Calculated properties

Compound; Symmetry; System; Functional; V/N [Å³ per atom]
SnHf4S7Se3; P3m1, no. 156; under uniaxial strain of +2.4% in the [11-20] direction; rev-vdW-DF2; 23.4